monoclinic Sc4NiPt5 [C2/m] by r2SCAN => K0 149 GPa
trigonal MgRu2O6 [P321] by r2SCAN => K0 219 GPa
tetragonal LaRu2GeSi [I4mm] by r2SCAN => K0 125 GPa
Fe12O13 [P1] by r²SCAN+U => K0 161 GPa
Sr2Rh3PtGe4 [P-4m2] by r2SCAN => K0 113 GPa
tetragonal HfTaSi [I4/mmm] by r2SCAN => K0 173 GPa
orthorhombic Mg2Cu [Fddd] by r2SCAN => K0 62 GPa
Nb7Mo [I4/mmm] by r2SCAN => K0 184 GPa
cubic CdO2 [Pa-3] by r2SCAN => K0 126 GPa
elpasolite-type Rb2NaAlF6 by r2SCAN => K0 50 GPa
triclinic In(IO3)2(OH)·H2O [P-1] by r²SCAN+rVV10 => K0 32 GPa
monoclinic InVF3 [C2/m] by r²SCAN+U+rVV10 => K0 23 GPa